Relaxed structures from a DFT study of Co substituting for Sc at the coincidence interface of Al3Sc(111) with Ti-terminated TiN(111)

They can include metastable forms and reference structures, such as a clean host or a free molecule. Learned potentials proposed many of the starting structures, and made any amorphous part.

A periodic cell (Al54CoN36Sc17Ti48, net moment 1.5 μB), relaxed in r2SCAN with the first 36 atoms held:
156
Lattice="8.6688 5.0049 0 -8.6688 5.0049 0 0 0 23.9776" pbc="T T T"
N -1.446 0.846 19.349
N 1.444 0.838 19.344
N -2.883 3.336 19.349
N -0.008 3.336 19.349
N 2.896 3.336 19.349
N 5.771 3.336 19.349
N -1.446 5.843 19.344
N 4.334 5.843 19.344
N -4.335 5.851 19.349
N 1.444 5.851 19.349
N 0.007 8.341 19.349
N 2.882 8.341 19.349
Ti 0.006 0.008 20.512
Ti 1.444 2.498 20.512
Ti -5.787 5.013 20.512
Ti -2.884 5.012 20.512
Ti -0.008 5.012 20.512
Ti 2.896 5.012 20.512
Ti 5.772 5.012 20.512
Ti -1.446 7.503 20.512
Ti 4.334 7.503 20.512
Ti -1.446 2.506 20.576
Ti 4.334 2.506 20.576
Ti 1.444 7.511 20.576
Al 0.046 1.645 22.808
Al 2.842 1.645 22.808
Al -7.225 4.228 22.808
Al -1.446 4.228 22.808
Al 4.334 4.228 22.808
Al -2.844 6.65 22.808
Al -0.047 6.65 22.808
Al 5.732 6.65 22.808
Al 2.936 6.65 22.808
Sc -4.335 4.174 23
Sc 1.444 4.174 23
Sc 7.223 4.174 23
Al 0.015 0.014 1.312
Sc -1.444 2.506 1.294
Al 1.444 2.486 1.312
Sc 4.334 2.505 1.294
Al -5.795 5.018 1.313
Al -2.873 5.02 1.309
Al -0.016 5.019 1.311
Al 2.906 5.02 1.31
Al 5.763 5.019 1.311
Al -1.445 7.489 1.309
Sc 1.445 7.511 1.294
Al 4.334 7.489 1.309
Al -1.446 0.842 3.693
Sc 1.444 0.839 3.691
Al -5.784 3.34 3.694
Al -2.889 3.341 3.689
Al -0.003 3.341 3.694
Al 2.891 3.341 3.693
Al 5.776 3.341 3.689
Al -4.336 5.848 3.693
Sc -1.446 5.844 3.672
Al 1.444 5.848 3.689
Sc 4.334 5.845 3.673
Al 0.002 8.345 3.694
Al 0.006 6.679 6.049
Al 2.881 6.679 6.05
Al -2.889 1.681 6.05
Al -0.002 1.675 6.08
Al 2.888 1.675 6.079
Al -7.226 4.177 6.079
Sc -4.349 4.185 6.089
Al -1.451 4.172 6.05
Sc 1.443 4.162 6.089
Al 4.337 4.173 6.051
Sc 7.235 4.185 6.089
Al -2.894 6.686 6.05
Sc -1.486 2.532 8.42
Sc 4.37 2.532 8.42
Al -4.358 2.552 8.445
Al -2.937 5.01 8.445
Al 0.02 4.974 8.445
Al 2.863 4.973 8.446
Al 5.821 5.011 8.444
Sc 1.442 7.473 8.421
Al -1.426 7.557 8.446
Al 0.023 0.022 8.528
Al 1.442 2.48 8.53
Al -5.809 5.028 8.527
Co 1.442 0.838 10.497
Sc -1.447 5.846 10.692
Sc 4.333 5.846 10.693
Al -1.347 0.835 10.886
Al 0.054 3.26 10.886
Al 2.831 3.261 10.886
Al -5.826 3.434 10.886
Al -2.969 3.387 10.874
Al 5.855 3.388 10.875
Al -4.437 5.84 10.885
Al 1.442 5.758 10.875
Al 0.042 8.438 10.886
Ti -1.476 2.525 13.117
Ti 1.444 2.482 13.15
Ti 4.363 2.525 13.117
Ti 1.443 7.478 13.118
Ti 0.021 0.018 13.15
Ti -4.354 2.521 13.157
Ti -5.803 5.023 13.15
Ti -2.911 5.02 13.156
Ti 0.001 4.987 13.156
Ti 2.886 4.987 13.157
Ti 5.799 5.02 13.156
Ti -1.427 7.526 13.157
N -2.894 1.682 14.329
N -0.015 1.681 14.318
N 2.902 1.681 14.318
N -4.35 4.184 14.32
N -1.455 4.174 14.329
N 1.444 4.159 14.32
N 4.342 4.174 14.329
N 7.238 4.184 14.32
N -2.888 6.687 14.33
N 0.005 6.671 14.329
N 2.883 6.671 14.329
N 1.444 9.165 14.317
Ti -1.44 0.841 15.554
Ti 1.444 0.838 15.553
Ti -5.784 3.344 15.554
Ti -2.897 3.345 15.559
Ti 0 3.336 15.554
Ti 2.888 3.335 15.555
Ti 5.785 3.345 15.558
Ti -4.34 5.845 15.554
Ti -1.445 5.843 15.554
Ti 1.444 5.836 15.558
Ti 4.333 5.843 15.554
Ti 0.003 8.349 15.555
N 0 0.005 16.835
N -4.338 2.508 16.836
N -1.45 2.509 16.838
N 1.444 2.506 16.835
N 4.337 2.509 16.838
N -5.781 5.01 16.835
N -2.893 5.011 16.836
N -0.001 5.006 16.836
N 2.889 5.006 16.836
N 5.78 5.011 16.836
N -1.443 7.513 16.836
N 1.444 7.507 16.838
Ti -2.893 1.671 18.115
Ti 0 1.672 18.114
Ti 2.888 1.672 18.115
Ti -7.225 4.176 18.115
Ti -4.336 4.175 18.118
Ti -1.446 4.178 18.115
Ti 1.444 4.175 18.118
Ti 4.333 4.177 18.115
Ti 7.223 4.176 18.118
Ti -2.888 6.677 18.114
Ti -0.003 6.676 18.115
Ti 2.89 6.676 18.115

A periodic cell (Al54CoN36Sc17Ti48, net moment 1.5 μB), relaxed in r2SCAN with the first 36 atoms held:
156
Lattice="8.6688 5.0049 0 -8.6688 5.0049 0 0 0 23.9776" pbc="T T T"
N -1.446 0.846 19.349
N 1.444 0.838 19.344
N -2.883 3.336 19.349
N -0.008 3.336 19.349
N 2.896 3.336 19.349
N 5.771 3.336 19.349
N -1.446 5.843 19.344
N 4.334 5.843 19.344
N -4.335 5.851 19.349
N 1.444 5.851 19.349
N 0.007 8.341 19.349
N 2.882 8.341 19.349
Ti 0.006 0.008 20.512
Ti 1.444 2.498 20.512
Ti -5.787 5.013 20.512
Ti -2.884 5.012 20.512
Ti -0.008 5.012 20.512
Ti 2.896 5.012 20.512
Ti 5.772 5.012 20.512
Ti -1.446 7.503 20.512
Ti 4.334 7.503 20.512
Ti -1.446 2.506 20.576
Ti 4.334 2.506 20.576
Ti 1.444 7.511 20.576
Al 0.046 1.645 22.808
Al 2.842 1.645 22.808
Al -7.225 4.228 22.808
Al -1.446 4.228 22.808
Al 4.334 4.228 22.808
Al -2.844 6.65 22.808
Al -0.047 6.65 22.808
Al 5.732 6.65 22.808
Al 2.936 6.65 22.808
Sc -4.335 4.174 23
Sc 1.444 4.174 23
Sc 7.223 4.174 23
Al 0.018 0.016 1.299
Sc -1.445 2.506 1.302
Al 1.444 2.482 1.298
Sc 4.334 2.506 1.285
Al -5.797 5.02 1.297
Al -2.872 5.021 1.298
Al -0.019 5.021 1.299
Al 2.905 5.02 1.297
Al 5.76 5.02 1.299
Al -1.446 7.49 1.296
Sc 1.445 7.511 1.286
Al 4.334 7.487 1.298
Sc -1.447 5.85 3.649
Al -1.447 0.845 3.684
Sc 1.448 0.837 3.652
Al -2.888 3.341 3.684
Al -0.006 3.341 3.684
Al 2.893 3.336 3.675
Al 5.77 3.342 3.674
Sc 4.327 5.842 3.65
Al -4.333 5.853 3.673
Al 1.44 5.853 3.674
Al 0.006 8.346 3.674
Al 2.882 8.341 3.675
Al 2.875 1.683 6.047
Al -7.24 4.182 6.047
Sc -4.37 4.197 6.038
Sc 1.475 4.196 6.039
Al 4.345 4.184 6.046
Al -2.894 6.668 6.046
Al 0 6.666 6.046
Al 2.897 6.689 6.047
Sc -1.448 9.148 6.039
Al -2.846 1.704 6.068
Al -0.052 1.704 6.069
Al -1.447 4.127 6.064
Al -0.087 0.109 8.398
Al -4.204 2.533 8.397
Al 1.31 2.535 8.4
Sc 4.329 2.512 8.428
Al -2.844 4.887 8.396
Al -0.052 4.89 8.394
Al -5.746 4.992 8.416
Al 2.849 4.991 8.417
Al 5.859 5.115 8.395
Sc 1.442 7.518 8.428
Al -1.449 7.563 8.419
Co -1.439 2.49 9.09
Sc -7.198 5.83 10.676
Sc 4.308 5.828 10.676
Sc -1.446 5.876 10.676
Al -5.721 3.369 10.858
Al -2.924 3.361 10.892
Al 0.035 3.362 10.895
Al 2.829 3.368 10.859
Al 5.83 3.38 10.859
Al -4.329 5.781 10.858
Al 1.436 5.782 10.857
Al 7.223 5.801 10.899
Al -0.053 8.385 10.859
Ti -1.446 2.508 13.121
Ti 4.333 2.508 13.089
Ti 1.444 7.512 13.089
Ti -0.004 0.002 13.169
Ti -4.336 2.511 13.169
Ti 1.445 2.511 13.169
Ti -5.768 5.003 13.166
Ti -2.894 5.009 13.168
Ti 0.003 5.009 13.168
Ti 2.877 5.003 13.166
Ti 5.781 5.007 13.169
Ti -1.445 7.526 13.167
N -2.885 1.676 14.335
N -0.007 1.676 14.335
N 2.897 1.677 14.329
N -4.332 4.174 14.334
N -1.446 4.169 14.335
N 1.441 4.174 14.335
N 4.332 4.166 14.328
N 7.223 4.179 14.335
N -2.898 6.684 14.329
N 0.006 6.684 14.329
N 2.88 6.681 14.329
N 1.445 9.171 14.329
Ti -1.445 0.835 15.565
Ti 1.444 0.838 15.56
Ti -5.779 3.342 15.56
Ti -2.894 3.342 15.565
Ti 0.003 3.342 15.565
Ti 2.888 3.342 15.561
Ti 5.78 3.341 15.56
Ti -4.335 5.842 15.559
Ti -1.445 5.842 15.56
Ti 1.444 5.842 15.56
Ti 4.334 5.843 15.56
Ti -0.002 8.346 15.561
N 0 0.004 16.84
N -4.336 2.506 16.84
N -1.446 2.507 16.842
N 1.445 2.506 16.84
N 4.334 2.507 16.839
N -5.779 5.009 16.839
N -2.891 5.01 16.84
N -0.001 5.01 16.84
N 2.888 5.009 16.839
N 5.777 5.008 16.84
N -1.446 7.512 16.839
N 1.444 7.512 16.839
Ti -2.893 1.671 18.118
Ti 0.001 1.672 18.117
Ti 2.887 1.671 18.117
Ti -7.225 4.177 18.117
Ti -4.335 4.175 18.12
Ti -1.446 4.178 18.118
Ti 1.443 4.175 18.12
Ti 4.333 4.177 18.117
Ti 7.223 4.176 18.12
Ti -2.889 6.677 18.116
Ti -0.003 6.677 18.117
Ti 2.89 6.676 18.116
